Formula  Symmetry  Functional  Result
Mg3Ga2Se6  R3  HSE06  calculated direct band gap 2.39 eV; calculated Eg (with SOC) 2.34 eV
F4 Rb1 V1  Cmmm, no. 65  HSE06  calculated direct band gap 3.59 eV
Ac1 N3 W1  R3c, no. 161  HSE06  calculated direct band gap 1.94 eV; calculated Eg (with SOC) 1.72 eV; calculated min. direct gap (incl. SOC) 1.84 eV
manganese(III) metaphosphate (MnP3O9)  P-1, no. 2  HSE06  calculated direct band gap 3.37 eV
Ba2 Cl6 V1  P21/c, no. 14  HSE06  calculated direct band gap 4.41 eV
Ag1 Ge1 S3 Sc1  Cmcm, no. 63  HSE06  calculated direct band gap 1.85 eV; calculated Eg (with SOC) 1.50 eV
Mg2Ga2Se2S3  P-3m1  HSE06  calculated direct band gap 2.52 eV; calculated Eg (with SOC) 2.48 eV
Li2TlNpO6  R3  r2SCAN  calculated direct band gap 1.17 eV; calculated Eg (with SOC) 0.89 eV